With HSE06 on r²SCAN+rVV10 geometries, we obtain for a free-standing Hf0.5Zr0.5O2 slab (parent phase: monoclinic P21/c, orientation: (001), cation layers: 7) (interleaved Hf and Zr atomic planes, adsorbate-free) (remark: not checked against measurements; the k-mesh can miss a band edge) an electron affinity χ referenced to the bulk CBM on the side with the higher vacuum level of 3.03 eV and an E_ea relative to the bulk conduction-band edge (face with the lower vacuum energy) of 2.92 eV.
With r2SCAN, we obtain for an In atom (with a share of the trapped electrons; neighbours O at 2.06, 2.10, 2.20 and 2.35 Å; nearest metal Ga at 2.63 Å; 2.16 Å from the defect) at an O vacancy (charge 0; the missing O was bonded to 1 In and 2 Ga; nearest metals Ga at 1.9 Å, In at 2.2 Å, Ga at 3.0 Å, In at 3.0 Å and Zn at 3.5 Å) in glassy InGaZnO4 (remark: not checked against measurements; a learned potential made the glass; includes a lasting rearrangement of the glass; with the core hole its sign may differ) an In 1s XPS binding energy shift (initial-state approximation) referenced to the mean of all In sites in the defect-free film of 0.00 eV and an initial-state ΔBE(In 1s) vs. the same atom without the defect of -0.25 eV.
Calculations on an O atom (bonded to 1 In and 2 Ga; 2.86 Å from the defect) at interstitial H (charge -1; as H on metal; nearest metals In at 1.9 Å, In at 1.9 Å, Ga at 2.8 Å, Ga at 2.9 Å and In at 3.2 Å) in amorphous In-Ga-Zn oxide (In:Ga:Zn = 4:2:3) with r2SCAN (remark: not checked against measurements; a learned potential made the glass; usually not the lowest form at this charge; without the cell's charged background, about 0.2 eV higher per unit of positive charge; with the core hole its sign may differ) yield an O 1s XPS binding energy shift (initial-state approximation) referenced to the mean of all O sites in the defect-free film of 0.04 eV and an initial-state ΔBE(O 1s) vs. the same atom without the defect of 0.04 eV.
With TASK, we obtain for V_O defect in the interface region of a-HfO2 on a-InGaZnO4 (2.7 Å from interface 1 in a-InGaZnO4, coordinated by 1 Ga, 1 In and 1 Zn) (remark: one site in one model; the glass itself may hold the carrier; a lower structure may be missing; the same calculation in HSE06 missed its lab check) a trap energy E_T − E_V for the +2/0 transition, with respect to the a-InGaZnO4 valence band of 1.86 eV.
With r²SCAN+rVV10, we obtain for single Ni atom on suspended pristine graphene, 6% biaxial tension applied (relaxed adsorbed position, 72 atoms per periodic cell of the sheet) a work function on the adatom side of the sheet of 4.41 eV.
With r2SCAN, we obtain for polar orthorhombic (Pca21) ZrO2 with Al on 3.12% of the cation sites and F on 1.56% of the anion sites (stress-free, one quasi-random Zr31AlO63F cell, uniform polarization reversal with oxygen crossing the cation planes, through Pbcm) (remark: the same calculation in r2SCAN+rVV10 missed its lab check; real films switch at far lower fields) an intrinsic E_c from the steepest slope of the path (forward) of 13.2 MV/cm and an intrinsic switching field from the maximum slope of the energy path, backward of 13.2 MV/cm.
Calculations on a 6-atom Cu cluster on Si(100)-(2×1), with one H on each dimer atom (unreacted with the surface) with PBEsol (remark: the same calculation in r2SCAN+rVV10 missed its lab check; rests on an intact structure that is metastable against reacting with the surface; the flat form isn't level) yield an energy of the heaped or upright form less the flat-lying form of 0.44 eV.
With r²SCAN + T-matrix and Boltzmann transport, we obtain for a Si substitutional on In in c-In2O3 (S6 site of the In sublattice, net charge +1, 1x10^20 defects per cm^3, ignoring scattering by free electrons and holes) (remark: this method missed its lab check on dopants that give free carriers; the defect's scattering is probably a little low) a mean inverse phonon lifetime at 0.5 THz from defect-induced force-constant changes alone of 0.0069 ns⁻¹, a mean inverse phonon lifetime at 1 THz from defect-induced force-constant changes alone of 0.11 ns⁻¹, a mean inverse phonon lifetime at 1.5 THz from defect-induced force-constant changes alone of 0.65 ns⁻¹, a mean inverse phonon lifetime at 2 THz from defect-induced force-constant changes alone of 2.7 ns⁻¹, a mean inverse phonon lifetime at 3 THz from defect-induced force-constant changes alone of 25 ns⁻¹ and a mean inverse phonon lifetime at 4 THz from defect-induced force-constant changes alone of 45 ns⁻¹.
Calculations on an O vacancy in a stack of amorphous HfO2 sandwiched between Ti3AlC(001) electrodes (site coordinated to 1 Al and 2 Hf, 1.8 Å from the electrode's surface plane at interface 1, 7.2×10¹³ cm⁻²) with HSE06 (remark: one site in one model; run without spin; only its sign was checked against measurements) yield a ΔΦ_B,n (> 0 when the effective work function increases) of -0.02 eV.
With r²SCAN+rVV10, we obtain for perovskite KNbO3 ((001) film at -2% biaxial strain, space group P4mm, pseudocubic axes a ≤ b) (remark: not checked against measurements) a mean polar displacement Δ_Nb along a of 0.000 Å, an average polar shift of Nb in the b direction of 0.000 Å and an average polar displacement of Nb along c of 0.207 Å.
Calculations on In-site-doped InGaZnO4 (R3m, W/(W + In) = 6.25 at.%, N_W = 7.7×10²⁰ cm⁻³) (crystal with Ga and Zn in separate layers, periodic array of neutral dopants, at the undoped r2SCAN lattice, site symmetry 3m, no spin-orbit coupling) with TASK on r²SCAN geometries (remark: the same calculation in HSE06 missed its lab check; dopant states pin the Fermi level, so the carrier count is an estimate) yield a rigid-band blue shift of the absorption edge of the undoped host at the same electron density of 0.416 eV, a rigid-band conductivity effective mass of the pure host at the same free-electron density of 0.326 m0 and a ħω_p (unscreened, undoped host in the RBA, equal electron density) of 0.901 eV.
Calculations on a surface Co atom (bonded to 9 Co, and to Si of the adsorbate; 0.1 Å below the adsorbate-free surface's top heavy atom) beside reacted SiCl4 (split into Cl2Si (on Co) and 2 × Cl (on Co)) on adsorbate-free Co(0001) (surface coverage 1.19 nm⁻²) with RPBE ΔSCF on r²SCAN+rVV10 geometries (remark: its lab check passed, but had no case like this; other products may be lower; about the mean of a spin-split line) yield a ΔBE(Co 2p3/2) vs. the substrate peak of 0.03 eV.
Calculations on the reaction Ti(N(CH3)2)3Cp(g) + 2 SiCl4(g) + 5 H2(g) → TiSi2(s) + 3 CH3NCH2(g) + 5/2 C2H4(g) + 8 HCl(g) with optB88-vdW//rev-vdW-DF2 (remark: this method missed its lab check, putting depositions too far uphill) yield an electronic energy of reaction of 10.71 eV, a thermodynamic driving force as ΔG of reaction at 200 °C, each gas at 1 bar of 6.02 eV, a thermodynamic driving force as ΔG of reaction at 300 °C, each gas at 1 bar of 5.08 eV and a thermodynamic driving force as ΔG of reaction at 400 °C, each gas at 1 bar of 4.15 eV.
Calculations on an interstitial F atom in Si2Ta [P6222] with RPBE (remark: not checked against measurements) yield a formation energy relative to the most stable F site in the extreme Ta-rich limit, where a native defect has zero formation energy of 1.86 eV, a formation energy relative to the most stable F site in the extreme Si-rich limit, where a native defect has zero formation energy of 2.33 eV and a relative formation energy of F (most stable site = 0) at chemical potentials midway between the two limits of 0.92 eV.
Calculations on tricarbonyl(2,3-dimethylbutadiene)ruthenium adsorbed on a full inhibitor layer of bis(dimethylamino)dimethylsilane (bound by SiMe2(NMe2)2 → SiC6H17N2* + ½ H2; 1.9 per nm²) on clean ruthenium (0001) surface (1.57 nm² supercell) with rev-vdW-DF2//r²SCAN+rVV10 (remark: not checked against measurements) yield a non-dissociative adsorption energy (negative if bound) of -0.44 eV.
Calculations on the etch step (*O)SiF3 + H2O(g) → *OH + SiF3(OH)(g) (H2O breaking the last Si-O back bond) on α-cristobalite SiO2(101) with 4.9 single silanols per nm² (1.63 nm² cell) with r²SCAN+rVV10 yield a zero-point contribution to the activation barrier measured from the adsorbed reactant of -0.10 eV, a zero-point correction to the barrier measured from the separated reactants of 0.01 eV, a zero-point energy term in the adsorption energy of the pre-reaction complex of 0.11 eV and a ΔZPE of reaction (isolated reactants to isolated products) of 0.03 eV.
Calculations on Pt3Ta [P21/m] (structure optimized with r2SCAN, axes chosen so that c > b > a) with PBEsol + Boltzmann transport with a constant mean free path (remark: not checked against measurements) yield an orbital MR (B ⊥ I, Bλ = 100 T nm, three-axis average) of 1.7 %, an orbital MR (B ⊥ I, Bλ = 1000 T nm, three-axis average) of 48 %, a three-axis-averaged longitudinal orbital magnetoresistance at Bλ = 100 T·nm of 0.81 % and a three-axis-averaged longitudinal orbital magnetoresistance at Bλ = 1000 T·nm of 20 %.
Calculations on NiSi [Pnma] (MnP-type structure, axes b < a < c, in shear on (100) along [010], other stresses relaxed) with r2SCAN yield a d_min(Ni–Si) at peak stress (neighbor pairs of the unstrained lattice) of 2.26 Å, a max. Ni-Si interatomic distance at max. stress (zero-strain neighbor list) of 2.58 Å, a d_min(Ni–Ni) at peak stress (neighbor pairs of the unstrained lattice) of 2.66 Å, a longest Ni–Ni bond length at peak stress (bonds as defined in the unstrained crystal) of 2.72 Å, a d_min(Si–Si) at peak stress (neighbor pairs of the unstrained lattice) of 2.53 Å and a longest Si–Si bond length at peak stress (bonds as defined in the unstrained crystal) of 2.72 Å.
Calculations on the reaction SiI2N(C(CH3)(NCH(CH3)2))(CH(CH3)2)* → iPr-amd* + SiI2* on Si-terminated NiSi2(111) (iPr-amd: N,N'-diisopropylacetamidinate) with r²SCAN+rVV10//rev-vdW-DF2 (remark: the same calculation in rev-vdW-DF2 missed its lab check; a reactant or product has no intact minimum; further bonds break past the saddle) yield an E_TS − E_IS, with the adsorbed reactant as initial state of 0.86 eV.
With r2SCAN, we obtain for H at an interstitial site in amorphous In-Zn oxide (In:Zn = 5:1 at. ratio) (charge -1, H bonded to an O whose In neighbours lie at 2.12, 2.24, 2.50 Å, next O at 1.68 Å from the H) (remark: a learned potential made the glass; this method's wavenumbers just missed their lab check) an ω(O-H), harmonic stretch of 2954 cm^-1, a bond length d(O-H) of 1.003 Å and a net atomic charge of H from Bader analysis of 0.62 e.
Calculations on polar orthorhombic (Pca21) HfO2 with Ba on 3.12% of the cation sites and compensating vacancies on 1.56% of the O sites ((001) film at +2% biaxial strain, one quasi-random Hf31BaO63 cell, uniform polarization reversal with oxygen crossing the cation planes, through Pbcm) with HSE06 on r²SCAN+rVV10 geometries yield a calculated E_g (at the transition state) of 4.8 eV.
With r2SCAN, we obtain for an O atom (bonded to 2 In and 1 Zn; to 3 In and 1 Zn without the defect; 3.11 Å from the defect) at interstitial H (charge +1; as a hydroxyl; nearest metals Zn at 2.5 Å, Zn at 2.6 Å, In at 2.7 Å, In at 3.0 Å and Zn at 3.3 Å) in amorphous In-Ga-Zn-O (In:Ga:Zn = 5:1:6) (remark: such values missed their lab check; a learned potential made the glass) a ¹⁷O QCC (C_Q) of 4.46 MHz and a quadrupolar asymmetry of 0.18.
With r²SCAN+rVV10, we obtain for polar orthorhombic ZrO2 (space group 29) with cation-site Y at 6.25% and compensating O vacancies on 1.56% of the O sublattice ((001) film, +3% biaxial strain, Zr30Y2O63 SQS cell, single domain, axis 1 = long axis, axis 3 ∥ P (fluorite reference)) (remark: not checked against measurements) an elastic stiffness C44 of 72 GPa, an elastic stiffness C55 of 40 GPa and an elastic stiffness C66 of 74 GPa.
Calculations on wurtzite-structure Al0.67Sc0.33N with 16.7% of its cation sites occupied by B ((0001) film, -3% biaxial strain, one Al24Sc16B8N48 SQS) with LDA (remark: not checked against measurements) yield a static k value perpendicular to the c-axis at fixed strain of 11.75 and a static dielectric constant along c at fixed strain of 15.80.
With r²SCAN + Boltzmann transport with a constant mean free path, we obtain for CrB-type GeY (r²SCAN geometry, c < a < b setting) (remark: this method missed its lab check; a component's sign depends on the scattering that is assumed; so anisotropic that a polycrystal's value can lie far from the mean) a low-field ordinary Hall constant at 295 K for a field applied along the a direction (positive if hole-like) of -0.101 ×10⁻¹⁰ m³/C, a low-field ordinary Hall constant at 295 K for a field applied along the b direction (positive if hole-like) of 1.99 ×10⁻¹⁰ m³/C, a low-field ordinary Hall coefficient R_H at 295 K for B ∥ c of 5.42 ×10⁻¹⁰ m³/C and a 295 K ordinary Hall coeff. (low field, avg. over directions, − for electrons, + for holes) of 2.44 ×10⁻¹⁰ m³/C.
With HSE06, we obtain for interstitial Au in monoclinic HfO2 [P21/c] (charge 0, spin 1/2, about C1 symmetry, nucleus: Au with 3 O at 2.17 to 2.35 Å and 4 Hf at 2.59 to 2.81 Å, part of the defect and with the most spin) (remark: transition-metal guests' couplings missed their lab check; this charge is never the stable one) a ¹⁹⁷Au Fermi contact term a_iso of 1614 MHz and a b(¹⁹⁷Au) (A_∥ = A_iso + 2b) of 4.32 MHz.
With ωB97M-V//ωB97X-D3(BJ), we obtain for the gas-phase dissociative ionization e⁻ + LaCl3(NCMe) → LaCl2(NCMe)⁺ + Cl + 2 e⁻ (NCMe: acetonitrile) (remark: not checked against measurements) a thermodynamic threshold (T = 0 K) of 10.43 eV.
Calculations on a surface Y atom (bonded to 3 O and 3 F; 1.3 Å below the surface's top heavy atom) of fluorinated bixbyite Y2O3(111), with 3.1 bridging F per nm² with r²SCAN on r²SCAN+rVV10 geometries yield a ground-state Bader charge of Y of 2.24 e and a Q_Bader of Y (final state, incl. core-hole charge) of 2.57 e.
Calculations on Be on a lattice site in alpha-Ti with RPBE (remark: the same calculation in PBEsol missed its lab check) yield a trace of the relaxation volume tensor of -8.7 Å³, a dE_f/dε for biaxial strain in the (001) plane, tension positive of 67 meV/% and a strain coefficient of the formation energy for uniaxial stress along [100], tension positive of 21 meV/%.
With RPBE on r²SCAN geometries, we obtain for Ag on Si's site in CoSi2 [Fm-3m] (remark: not checked against measurements) a dissolution energy of Ag with elemental bulk Ag and Si as reference states of 2.50 eV.
With r2SCAN, we obtain for an In atom (bonded to 6 O; 3.83 Å from the defect) at an O vacancy holding one H (charge -1; as H on metal; the missing O was bonded to 1 In and 2 Zn; nearest metals Zn at 1.8 Å, Zn at 2.0 Å, In at 2.2 Å, In at 3.2 Å and Zn at 3.3 Å) in amorphous ternary oxide containing indium and zinc in a mole ratio of 1 to 2 (remark: such values missed their lab check, which had only other elements; a learned potential made the glass; it may ionize in a larger cell; metals trap two of the electrons, and in HSE06 such forms are almost never as stable as charge +1) a C_Q (e²qQ/h) of ¹¹⁵In of 126 MHz and a quadrupolar asymmetry of 0.70.
With harmonic transition-state theory on optB88-vdW//rev-vdW-DF2, we obtain for the dissociation of adsorbed N2H4 into adsorbed NH2NH and H on Mo(110) with 2.3 preadsorbed Cp ligands per nm² (surface cell area 1.75 nm²) (remark: the same calculation in rev-vdW-DF2 missed its lab check on clean surfaces' barriers; the barrier may be too high, as the path starts above the reactants' lowest state; any barrier to entering the layer is left out) a log10 of the probability of reaction per impinging gas molecule at 300 °C, provided the layer does not block it of 0.0.